Calculated properties

At the r2SCAN+rVV10 level, tin antimonide (space group No. 107) shows an electrons per atom (filled shells, Sn 5s) of 1.6, a band centre from the Fermi level (filled shells, Sn 5s) of -7.03 eV, an electrons per atom (filled shells, Sn 5p) of 2.4, a band centre from the Fermi level (filled shells, Sn 5p) of -3.42 eV, an electrons per atom (filled shells, Sb 5s) of 1.6 and a band centre from the Fermi level (filled shells, Sb 5s) of -9.26 eV.

According to r²SCAN, CrMnRh$_{2}$ intermetallic (space group No. 123) has a mean Bader basin volume (Cr) of 10.4 Å³, a mean Bader basin volume (Mn) of 10.6 Å³ and a mean Bader basin volume (Rh) of 16.7 Å³.

According to r²SCAN, YScPt$_{2}$ intermetallic (space group No. 11) has an elastic constant (C44) of 55.7 GPa, an elastic constant (C55) of 37.5 GPa, an elastic constant (C66) of 48.6 GPa, an elastic constant (C15) of 5.5 GPa, an elastic constant (C25) of 1.2 GPa and an elastic constant (C35) of 22.0 GPa.

According to r2SCAN+rVV10, potassium silver zinc chloride (KAgZn$_{2}$Cl$_{6}$) (space group No. 15) has an electron density of states mass of 0.42 m_e, an effective density of conduction states at 300 K of 6.9e+18 per cm³, a distance to the next conduction band of 1.56 eV, a hole mass of 6.8 m_e, a hole density of states mass of 5.9 m_e and an effective density of valence states at 300 K of 3.6e+20 per cm³.

At the r²SCAN level, Zr3NiIr2ZnGa2 (space group Amm2) shows a volume of 16.6 Å³/atom.

At the r²SCAN level, PdPt$_{2}$Au$_{9}$ intermetallic (space group No. 123) shows a volume of 16.9 Å³/atom.

At the r2SCAN+U level, sodium tungsten fluoride (Na$_{3}$WF$_{7}$) (space group No. 8) shows a mean Bader basin volume (Na) of 8.4 Å³, a mean Bader basin volume (W) of 11.4 Å³ and a mean Bader basin volume (F) of 15.2 Å³.

According to r²SCAN, scandium phosphide (Sc$_{5}$P$_{3}$) (space group No. 193) has a volume of 18.0 Å³/atom.

At the r²SCAN level, HfTi$_{4}$In intermetallic (space group No. 65) shows a states at Fermi level with spin-orbit coupling of 0.92 per eV per atom.

At the r²SCAN level, NiRh$_{2}$Zn$_{8}$ intermetallic (space group No. 71) shows a states at the Fermi level of 0.31 per eV per atom.

At the r²SCAN level, SrRh3Cu2 (space group P6/mmm) shows a permittivity at 633 nm (ε1) of -14 and a permittivity at 633 nm (ε2) of 24.

At the r²SCAN level, the 193Ir Mössbauer spectrum of Sr4Ti3IrO12 (space group P4/m) shows an isomer shift against Ir metal (Ir) of -0.88 mm/s.

At the HSE06 level, RbGaSbH (space group P3m1) shows a computed band gap of 1.44 eV.

According to r²SCAN, Y3Fe2 (space group P4/mbm) has a volume of 24.0 Å³/atom.

According to r2SCAN+rVV10, UK2S3 (space group #12) has a bulk over shear modulus of 1.72, a longitudinal sound speed of 4.09 km/s, a transverse sound speed of 2.34 km/s, a mean sound speed of 2.60 km/s, a Debye temperature of 257 K and a minimum lattice thermal conductivity of 0.54 W/(m K).

At the r²SCAN level, ScHfZn4 (space group Pmmm) shows a field gradient Vzz (Sc) of -2.57 ×10²¹ V/m², a field gradient's asymmetry (Sc) of 0.02, a quadrupole coupling size (Sc) of 13.7 MHz, a highest NQR line (Sc) of 2.93 MHz, a field gradient Vzz (Hf) of -27.5 ×10²¹ V/m² and a field gradient's asymmetry (Hf) of 0.01.